Simulation summary

When a neutral vacant Cu site (VCu) in SrCuF4 (I4/mcm) (24-atom cell, from the pure elements) is calculated with SevenNet-l3i5 (machine-learned potential), the ΔEf is 4.19 eV.
When a neutral vacant S site (VS) (site 1 of 6) in HfSnPtS6 (P3m1) (36-atom cell, from the pure elements) is calculated with DFT-LDA (remark: doubtful: it includes the strain energy of another functional's geometry), the ΔEf is 2.98 eV.
We ran GGA-PBEsol on a neutral vacant Mn site (VMn) in MnHfAs2 (P-3m1) (32-atom cell, from the pure elements) and found that its ΔEf is 0.46 eV.
We ran rVV10 on a neutral Se-on-Sn antisite (site 2 of 2) in TaSn2S3Se3 (P3m1) (36-atom cell, from the pure elements) and found that its ΔEf is 1.58 eV.